Computed values

r2SCAN+rVV10 gives Y-doped rocksalt Al0.83Sc0.17N with 12.5% of the cation sites substituted (stress-free, one quasi-random Al34Sc8Y6N48 cell) an average Bader charge per Al atom of 2.52 e, an average Bader charge per Sc atom of 1.89 e, an average Bader charge per Y atom of 1.97 e and an average Bader charge per N atom of -2.34 e.